Computed values

ωB97X-D3(BJ) gives an intermediate of the gas-phase ligand exchange Al(CH3CH(CH3)O)(CH3)2 + AlH3 → AlH(CH3CH(CH3)O)(CH3) + AlH2(CH3) (singlet state, old and new bonds both present) a ΔS with respect to the free reactants at 298 K and 1 bar of -176.7 J/(mol K), an Al-Al bond length for the extra bond linking the two reactants of 2.57 angstrom, a Mayer BO of the additional intermolecular Al-Al bond between the reactants of 0.29 and a Hirshfeld charge of the first reactant fragment of 0.07 e.
ωB97X-D3(BJ) predicts that an intermediate of the gas-phase ligand exchange Cu(iPr-amd) + SiH3N(CH3)2 → Cu(N(CH3)2) + SiH3N(C(CH3)(NCH(CH3)2))(CH(CH3)2) (singlet, with both the old and the new bonds; iPr-amd: N,N'-diisopropylacetamidinate) has a ΔS with respect to the free reactants at 298 K and 1 bar of -222.9 J/(mol K), a copper–silicon interatomic distance for the additional bond joining the reactants of 2.35 angstrom, a bond order (Mayer) of the additional Cu···Si bonding interaction between the reactants of 0.19 and a Hirshfeld charge of the first reactant fragment of 0.30 e.
ωB97X-D3(BJ) gives the reactant complex of the gas-phase protolysis Al(C2H5)3 + HCOOH → Al(C2H5)2(HCOO) + C2H6 (singlet) a ΔS with respect to the free reactants at 298 K and 1 bar of -172.1 J/(mol K) and a Hirshfeld charge of the first reactant fragment of -0.22 e.
ωB97X-D3(BJ) predicts that the reactant complex of the gas-phase oxidative addition Ru(tmm)(CO)2 + Si2H6 → Ru(SiH3)2(tmm)(CO)2 (singlet; tmm: trimethylenemethane) has a ΔS with respect to the free reactants at 298 K and 1 bar of -165.1 J/(mol K), a ruthenium–hydrogen interatomic distance for the additional bond joining the reactants of 1.67 angstrom, a bond order (Mayer) of the additional Ru···H bonding interaction between the reactants of 0.44 and a Hirshfeld charge of the first reactant fragment of 0.10 e.
ωB97X-D3(BJ) predicts that the product complex of the gas-phase protolysis IrCp(CO)2 + N2H4 → Ir(NH2NH)(CO)2 + CpH (singlet state) has a ΔS with respect to the free reactants at 298 K and 1 bar of -165.3 J/(mol K) and a Hirshfeld charge of the first reactant fragment of 0.09 e.
ωB97X-D3(BJ) gives the entrance-channel complex of the protolysis NbCl₅(g) + (CH₃)₂NNH₂(g) → Nb(CH₃N(CH₃)NH)Cl₄(g) + HCl(g) (singlet state) a ΔS with respect to the free reactants at 298 K and 1 bar of -172.2 J/(mol K) and a Hirshfeld charge of the first reactant fragment of -0.20 e.
ωB97X-D3(BJ) gives an intermediate of the gas-phase ligand exchange Ru(EtCp)(dmpd) + AlH3 → RuH(EtCp) + AlH2(dmpd) (singlet, with both the old and the new bonds; dmpd: 2,4-dimethylpentadienyl) a ΔS with respect to the free reactants at 298 K and 1 bar of -165.9 J/(mol K), a ruthenium–aluminum interatomic distance for the additional bond joining the reactants of 2.41 angstrom, a bond order (Mayer) of the additional Ru···Al bonding interaction between the reactants of 0.54, a ruthenium–hydrogen interatomic distance for the additional bond joining the reactants of 1.65 angstrom, a bond order (Mayer) of the additional Ru···H bonding interaction between the reactants of 0.48 and a Hirshfeld charge of the first reactant fragment of -0.01 e.
ωB97X-D3(BJ) predicts that the entrance-channel complex of the gas-phase In(CH₃)₃ + H → In(CH₂)(CH₃)₂ + H₂ abstraction (in the doublet electronic state) has a ΔS with respect to the free reactants at 298 K and 1 bar of -82.4 J/(mol K), an indium–hydrogen interatomic distance for the additional bond joining the reactants of 1.74 angstrom, a bond order (Mayer) of the additional In···H bonding interaction between the reactants of 0.93, a Hirshfeld charge of the first reactant fragment of 0.17 e and a net unpaired spin population on the atoms from the first reactant of 0.99.
ωB97X-D3(BJ) predicts that the product complex of the gas-phase ligand exchange Ru(acac)2(CO)2 + Si2H6 → RuH(acac)(CO)2 + CH3C(O)CHC(CH3)OSiH2SiH3 (singlet; acac: acetylacetonate) has a ΔS with respect to the free reactants at 298 K and 1 bar of -171.2 J/(mol K) and a Hirshfeld charge of the first reactant fragment of 0.02 e.
ωB97X-D3(BJ) predicts that the entrance-channel complex of the gas-phase InCl₃ + Al(C₂H₅)₃ → In(C₂H₅)Cl₂ + Al(C₂H₅)₂Cl exchange reaction (singlet state) has a ΔS with respect to the free reactants at 298 K and 1 bar of -180.6 J/(mol K), an indium–carbon interatomic distance for the additional bond joining the reactants of 2.69 angstrom, a bond order (Mayer) of the additional In···C bonding interaction between the reactants of 0.24 and a Hirshfeld charge of the first reactant fragment of 0.10 e.
ωB97X-D3(BJ) gives an intermediate minimum on the potential energy surface for the gas-phase oxidative addition RhCl(PF₃)₂ + H₂ → RhH₂Cl(PF₃)₂ (singlet state, old and new bonds both present) a ΔS with respect to the free reactants at 298 K and 1 bar of -110.0 J/(mol K) and a Hirshfeld charge of the first reactant fragment of -0.10 e.
ωB97X-D3(BJ) gives the post-reactive complex for Nb(CH₃O)₅ + Al(CH₃)₃ → Nb(CH₃O)₄(CH₃) + Al(CH₃O)(CH₃)₂ (ligand exchange, gas phase) (singlet state) a ΔS with respect to the free reactants at 298 K and 1 bar of -207.6 J/(mol K), an oxygen–aluminum interatomic distance for the additional bond joining the reactants of 1.83 angstrom, a bond order (Mayer) of the additional O···Al bonding interaction between the reactants of 0.63 and a Hirshfeld charge of the first reactant fragment of 0.19 e.
ωB97X-D3(BJ) gives the post-reactive complex for ScBr₃ + AlI₃ → ScBr₂I + AlBrI₂ (ligand exchange, gas phase) (singlet state) a ΔS with respect to the free reactants at 298 K and 1 bar of -174.3 J/(mol K), a bromine–aluminum interatomic distance for the additional bond joining the reactants of 2.41 angstrom, a bond order (Mayer) of the additional Br···Al bonding interaction between the reactants of 0.68 and a Hirshfeld charge of the first reactant fragment of 0.14 e.
ωB97X-D3(BJ) predicts that an intermediate species in the vapor-phase ligand exchange of RhCl(CO)₂ with SiH₂Cl₂ producing RhH(CO)₂ and SiHCl₃ (multiplicity 1, with Rh–Cl (breaking) and Rh–H (forming) as its only reacting bonds) has a ΔS with respect to the free reactants at 298 K and 1 bar of -174.9 J/(mol K), a rhodium–silicon interatomic distance for the additional bond joining the reactants of 2.27 angstrom, a bond order (Mayer) of the additional Rh···Si bonding interaction between the reactants of 1.01 and a Hirshfeld charge of the first reactant fragment of 0.11 e.
ωB97X-D3(BJ) predicts that the product complex of the gas-phase protolysis Sc(N(CH3)2)3 + HCl → Sc(N(CH3)2)2Cl + HN(CH3)2 (singlet) has a ΔS with respect to the free reactants at 298 K and 1 bar of -135.5 J/(mol K) and a Hirshfeld charge of the first reactant fragment of 0.19 e.
ωB97X-D3(BJ) predicts that the product complex of the gas-phase ligand exchange Co(tmeda)Cl2 + AlH3 → CoH(tmeda)Cl + AlH2Cl (quartet; tmeda: tetramethylethylenediamine) has a ΔS with respect to the free reactants at 298 K and 1 bar of -153.6 J/(mol K), a cobalt–aluminum interatomic distance for the additional bond joining the reactants of 2.52 angstrom, a bond order (Mayer) of the additional Co···Al bonding interaction between the reactants of 0.42, a cobalt–hydrogen interatomic distance for the additional bond joining the reactants of 1.87 angstrom, a bond order (Mayer) of the additional Co···H bonding interaction between the reactants of 0.28 and a Hirshfeld charge of the first reactant fragment of 0.08 e.